An O atom (bonded to 3 Ga; 3.48 Å from the defect) at an O vacancy (charge +2; the missing O was bonded to 1 Ga and 2 Zn; nearest metals Ga at 2.3 Å, Zn at 2.9 Å, Ga at 2.9 Å, Zn at 2.9 Å and Ga at 3.3 Å) in non-crystalline Ga-Zn oxide of metal composition Ga:Zn = 5:1 was studied in LAK on r²SCAN geometries (remark: such values missed their lab check; a learned potential made the glass), where its NQCC C_Q for ¹⁷O equals 5.21 MHz.